Simulation summary

substitutional Si on Sc sites at the Al$_{3}$Sc(111)/TaN(0001) interface (WC-type TaN, Ta-terminated), one solute atom per 0.87 nm², matched at 1:4 surface cells, rotated by 0°, TaN strained by -1.6% and -1.6% | DFT-r2SCAN (remark: not checked against measurements; an idealized interface, with no sites tried inside the TaN; the host has moments that may be an artifact; the conductor would break within itself first) | ΔE$_{seg}$ (substitutional site in bulk Al$_{3}$Sc → TaN fracture surface, < 0 if bound): -1.62 eV
Σ5 (310)[001] symmetric tilt GB in CsCl-type RuAl with Co on Al sites, 3.55 solute atoms per nm² | DFT-PBEsol | magnetic moment of the Co impurity: 1.14 Bohr magnetons
gaseous TaCl3Br2⁻, doublet, anion of: dibromotrichlorotantalum | ωB97X-D3(BJ) | ZPE: 0.138 eV | harmonic wavenumber of the lowest-frequency vibration: 46 cm^-1 | highest harmonic frequency ω$_{max}$: 370 cm^-1
organosilica glass (SiCOH) with Si:CH3 = 3:1 (model composition Si$_{30}$C$_{10}$O$_{55}$H$_{30}$), reaction Si-O + H2O → Si-OH + H-O of one molecule with one Si-O bond, at one 1.62 Å bond picked for a low transition state, with the attacked Si bonded to 4 O, and the leaving O to 2 Si at an angle of 122° to the bond, with the molecule beside it, before it reacts | r2SCAN+rVV10 (remark: the glass is a bond-switching model) | distance between the attacked Si and the leaving O: 1.62 Å | Si···O separation of the attacked centre and the guest molecule's O: 5.65 Å | O(molecule)–H(transferred) distance: 0.97 Å | r(leaving O···transferred H): 4.43 Å
reaction Ti(cyclo[CCHCHCHCH])(CH3)2(Cp)* → Ti(CH3)2(Cp)* + cyclo[CCHCHCHCH]* on Al-terminated Al3Ti(110) | RPBE//rev-vdW-DF2 (remark: the barrier may be too low, as DFT didn't follow the whole path) | barrier height from the adsorbed reactant to the transition state: 1.07 eV
H$_{2}$O* + F* → HF* + OH* step on the (111) surface of Mo | r2SCAN+rVV10//rev-vdW-DF2 (remark: the same calculation in rev-vdW-DF2 missed its lab check; a lower minimum lies just before the saddle) | E$_{act}$ vs. separately adsorbed reactants: 0.47 eV
fifth transition state in the aqueous cleavage of the Si-N bond of Si(NH2)2F-NHSiH3 (a cluster model of silicon nitride) by HF2⁻, 4 further explicit waters, etchant at 1 mol/L, associative path; at this point: H transfer | B3LYP-D4/C-PCM | Si(central)–N(leaving) bond length: 2.052 Å | magnitude of the imaginary vibrational frequency: 908 cm^-1
a polycrystalline fluorite CoSi2 interconnect line with no liner, trench twice as deep as wide, 295 K, diffuse walls, grains as long as the conductor is wide | r2SCAN + a Boltzmann-Landauer line model (remark: not checked against measurements; some of the line model's inputs missed their lab checks; the grain boundaries' resistance may not be converged; a grain boundary is taken without spin, though a magnetic state lies lower; the grain boundaries' resistance may depend on the cell) | resistivity added by grain-boundary scattering (10 nm wide trench): 23.5 μΩ cm | resistivity added by grain-boundary scattering (20 nm wide trench): 11.7 μΩ cm
wurtzite AlN with B on 4.17% of the cation sites, stress-free, one quasi-random Al46B2N48 cell, single domain | DFT-PBEsol (remark: not checked against measurements) | piezoelectric coefficient e$_{33}$: 1.56 C/m² | piezoelectric coefficient e$_{31}$: -0.62 C/m² | piezoelectric coefficient e$_{15}$: -0.31 C/m² | effective thin-film piezoelectric coefficient e$_{31}$,f: -1.09 C/m²
TiN (100), bare, (diethylamino)trimethylsilane adsorbed, 1.16 nm² cell | transition-state theory on r2SCAN+rVV10 (remark: not checked against measurements) | Arrhenius activation energy E$_{a}$,des for desorption of the intact molecule, T = 250 °C: 0.91 eV | base-10 logarithm of the Arrhenius A factor for non-dissociative desorption in s⁻¹ at 250 °C: 19.3 | base-10 logarithm of the rate constant for desorption of the intact molecule in s⁻¹ at 150 °C: 8.5 | base-10 logarithm of the rate constant for desorption of the intact molecule in s⁻¹ at 250 °C: 10.6 | base-10 logarithm of the rate constant for desorption of the intact molecule in s⁻¹ at 350 °C: 12.0 | base-10 logarithm of the rate constant for desorption of the intact molecule in s⁻¹ at 450 °C: 12.9
Mo$_{3}$Si(110)-Si surface carrying an atomic I adlayer, 1.35 nm² cell | RPBE//rev-vdW-DF2 (remark: not checked against measurements) | E$_{f}$ per adsorbate at 0.7 nm⁻² (average, referenced to I2(g)): -1.02 eV | E$_{f}$ per adsorbate at 1.5 nm⁻² (average, referenced to I2(g)): -1.03 eV | E$_{f}$ per adsorbate at 4.4 nm⁻² (average, referenced to I2(g)): -0.99 eV | E$_{f}$ per adsorbate at 5.2 nm⁻² (average, referenced to I2(g)): -0.98 eV | E$_{f}$ per adsorbate at 5.9 nm⁻² (average, referenced to I2(g)): -0.98 eV | E$_{f}$ per adsorbate at 6.7 nm⁻² (average, referenced to I2(g)): -0.81 eV
the gas-phase reaction [In(iPr)3]2 → 2 In(iPr)3 | r2SCAN-D4//PBE0-D3(BJ) (remark: the dimer is a loose pair) | dissociation enthalpy at 298 K: 46.6 kJ mol⁻¹
AlFI$_{2}$* → AlI$_{2}$* + F* on Al/Ni-terminated NiAl(110) | rev-vdW-DF2 (remark: this method missed its lab check; a bond is so stretched that an adsorbate may be little more than its pieces) | barrier height from the adsorbed reactant to the transition state: 0.84 eV
(2×1) reconstruction of clean Si(001), band of the twist of SiH2 bonded to C and Si (mixed with the rock of CH3 bonded to Si; one mode per cell) at the reacting site after the step SiH3CH3(g) → SiH2CH3* + H* (at the two atoms of one dimer (bare Si and bare Si)), 2.4 nm² cell | DFT-PBEsol (remark: the product may have lower forms) | harmonic normal-mode frequency: 578 cm^-1
the gas-phase dissociation Sb(vinyl)2 → Sb(vinyl) + C2H3 | CCSD(T)//ωB97X-D3(BJ) (remark: not checked against measurements) | bond cleavage energy at 0 K: 2.66 eV
perovskite-structured SrZrO$_{3}$, (110) film at +2% biaxial strain, space group Pnma | DFT-PBEsol (remark: not checked against measurements) | ω$_{min}$ of the optical phonons at Γ (20-atom cell, nonanalytic term excluded): 93 cm^-1 | highest zone-centre optical phonon frequency in the 20-atom cell without LO-TO splitting: 756 cm^-1
180° domain wall of (100) orientation in Hf$_{0.5}$Zr$_{0.5}$O$_{2}$ in its polar orthorhombic Pca2_1 structure, with the tetragonal pattern kept and the polar layers in register, cations ordered in planes that alternate along c, at -2% biaxial strain across the polar axis | DFT-PBEsol (remark: not checked against measurements) | domain wall formation energy per unit area: 255 mJ/m² | barrier for the whole wall to move one step, with oxygen staying in its cation tetrahedron: 81.6 mJ/m² | polarisation jump ΔP across the wall, oxygen not leaving its cation tetrahedron: 121.3 μC/cm2
product complex of the gas-phase reaction Si(CH3)3(N(CH3)2) + Si(NH2)(OSiH3)3 → Si(CH3)3(NHSi(OSiH3)3) + HN(CH3)2, singlet; second reactant: a molecular model of an amino group on oxide; surface modeled: silicon oxynitride | r2SCAN-D4//ωB97X-D3(BJ) (remark: not checked against measurements) | H − H(separated reactants) at 298 K: -53.6 kJ mol⁻¹
polar orthorhombic (Pca21) Hf0.5Zr0.5O2 with Y on 6.25% of the cation sites, compensating vacancies on 1.56% of the O sites and uncompensated vacancies on 1.56% of the O sites, stress-free, one quasi-random Hf15Zr15Y2O62 cell, uniform polarization reversal through the tetragonal structure | DFT (LDA) (remark: not checked against measurements) | E$_{reversed}$ − E$_{initial}$ (dopants fixed in place): 12.6 meV per formula unit | spontaneous polarization P$_{s}$ (half the switched charge along c): 50.3 μC/cm2
the gas-phase reaction CrBr → Cr + Br | ωB97M(2)//PBE0-D3(BJ) | bond dissociation enthalpy (BDE) at 298 K: 328.6 kJ mol⁻¹
C54-TiSi$_{2}$(001)/C (11.9 nm⁻²)/C54-TiSi$_{2}$(001) junction, listed from the bottom up, close-packed rows parallel, with a the shortest axis and c the longest | DFT-r2SCAN (remark: an idealized interface; a lower structure may exist) | Q$_{Bader}$/A of the C: -31.2 e/nm²
gas-phase reaction Al(MeCp)I2 → AlHI2 + cyclo[C(CH2)CHCHCHCH] | CCSD(T)//PBE0-D3(BJ) (remark: the same calculation in ωB97M-V missed its lab check on main-group barriers; a bond opens before this saddle, over an unknown barrier) | transition-state enthalpy relative to reactants at 298 K, one step: 205.5 kJ mol⁻¹
SiI$_{3}$OC(CH$_{3}$)(CHC(CH$_{3}$)(O)) on the Si-terminated IrSi(011) surface (b < a < c) | rev-vdW-DF2 (remark: this method missed its lab check; a lower, chelated state may have been missed) | adsorption energy, with more negative values meaning stronger binding: -2.54 eV | formation energy relative to CH$_{4}$(g), H$_{2}$O(g), SiH$_{4}$(g), HI(g) and H$_{2}$(g): 0.37 eV
indium gallium zinc oxide (R3m, No. 160), Rh on the Ga site | DD-RSH-CAM | maximum stable charge state: 2 e | minimum stable charge state: -1 e